HSE12 gives InAlAsSb (100) (Pmn2_1, #31) (19.5 Å thick film) a theoretical direct band gap of 1.765 eV.
PET-OMat-S (machine-learned potential) gives the In(Zn) defect in MgNi4Zn (F-43m, #216) (1 out of 4) a substitution energy E_sub of -0.15 eV.
DFT-r2SCAN predicts that the N(C) defect (next to 4 Si) in SnSi5C6 (C222, #21) (1 out of 12) has an a-axis lattice constant of 4.459 angstrom, a lattice constant b of 13.32 angstrom, a cell parameter along the c axis of 4.461 angstrom, a mean distance between the dopant and its 4 nearest neighbours of 1.937 angstrom and a ΔV_atom/V_atom of -0.884 %.
DFT-r2SCAN gives Ni substituting for Pt (site 1 of 2) in Pt4Cu3 (I4/mmm) (1 in 20) an electronic density of states near the Fermi level (within about 0.4 eV) of 0.933 states/eV per atom.
DFT-r2SCAN gives a neutral Hf interstitial in Hf5Ga2C3 (P-1) (30-atom cell) an electronic density of states near the Fermi level (within about 0.4 eV) of 0.238 states/eV per atom.
DFT-PBEsol predicts that a neutral Pd vacancy in CaPdNi3B (P6/mmm) (36-atom cell, from the pure elements) has a defect formation energy of 1.66 eV.
MS-PBEl gives the (10-10) surface of TiRhP (P-62m) (5.4 Å film) (remark: doubtful: the cell's symmetry or starting geometry may have kept it from a lower structure) an electronic density of states near the Fermi level (within about 0.2 eV) of 1.310 states/eV per atom.
PET-OMat-S (machine-learned potential) predicts that Pb4Hf2Ti2SeO11 (P1, #1) (two widely spaced dopants) has an energy of the pair relative to the two isolated defects of 0.383 eV.
rVV10 gives the Bi(Se) defect in NbSn4S8Se2 (P-3m1, #164) (1 out of 6) (remark: doubtful: the cells may differ in a second way, such as a distortion that only some of them made, so their differences needn't come from the stated change) an electronic density of states near the Fermi level (within about 0.4 eV) of 0.231 states/eV per atom.
r²SCAN+D3(BJ) predicts that a neutral Hf-on-Ta antisite in HfTaS2Te2 (P3m1) (24-atom cell) has an average outward relaxation of the first-neighbor shell around the defect of 0.040 angstrom and a greatest distance moved by any host atom of 0.068 angstrom.
DFT-HSE06 predicts that Ca substituting for Nb in NbIr (P4/mmm) (1 in 16) has an electronic density of states near the Fermi level (within about 0.4 eV) of 0.671 states/eV per atom.
DFT (LDA) gives Cd substituting for Al (site 1 of 2) in ScInAl2N4 (Pmm2) (1 in 8) (remark: doubtful: it includes the strain energy of another functional's geometry) a substitution energy E_sub of 5.31 eV.
DFT-HSE06 gives the Zr(Hf) defect in HfRhNiZn (I-4m2, #119) (1 out of 8) a substitution energy E_sub of 0.09 eV.
PBEsol+DMFT predicts that Zr6RuSi2 (P-62m, #189) has a largest lasting magnetic moment of any d shell in the paramagnetic regime of 0.056 μ_B, a largest instantaneous d-shell magnetic moment of 1.498 μ_B and a m*/m_band of 1.012.
DFT-r2SCAN predicts that PbSnSSe (R3m) has a theoretical direct band gap of 0.305 eV.
DFT-r2SCAN gives a (0001)-oriented surface of hafnium digermanide (HfGe2) (P6_222, #180) (16.3 Å thick film) an E_vac − EF of 3.81 eV.
DFT-HSE06 gives La5Pd2Al (Fmmm) an electronic density of states near the Fermi level (within about 0.4 eV) of 0.862 states/eV per atom.
HISS gives VW2Si6 (001) (C222, #21) (12.9 Å thick film) a theoretical band gap of 0.00 eV.
r²SCAN+D3(BJ) gives Hf substituting for Ta (site 1 of 2) in 4Hc-TaSe2 (P63mc) (1 in 16) an a-axis lattice constant of 3.463 angstrom, a cell parameter along the c axis of 25.73 angstrom and a mean distance between the dopant and its 6 nearest neighbours of 2.645 angstrom.
r²SCAN+SOC predicts that the (110) surface of MgRhPdZn (F-43m) (8.6 Å film) has a surface energy per unit area of 1.57 J/m^2.
mBEEF predicts that WMo3N2 (P-4m2, #115) has an electronic density of states near the Fermi level (within about 0.4 eV) of 0.587 states/eV per atom.
r²SCAN+D3(BJ)-ATM gives Te substituting for S (next to 1 Ta and 2 V) in Ta2WVS8 (Pmm2) (1 in 16) an electronic density of states near the Fermi level (within about 0.4 eV) of 0.287 states/eV per atom, a spin polarization near the Fermi level of -5.94 %, a total spin moment ms of the cell of 3.91 μ_B and a highest spin moment of any atom of 1.308 μ_B.
DFT (LDA) gives InGaNSb (Pmn21) (remark: doubtful: it includes the strain energy of another functional's geometry) an E_f of -0.03 eV atom⁻¹.
HSE12s gives Rb2Co2NiS4 (110) (Fmmm, #69) (4.9 Å thick film) a theoretical band gap of 1.01 eV.